Calculated properties

Q: What does r²SCAN give for TiCr2Al intermetallic (space group Fm-3m, no. 225)?
A: The magnetic moment per atom is 0.2 μB/atom.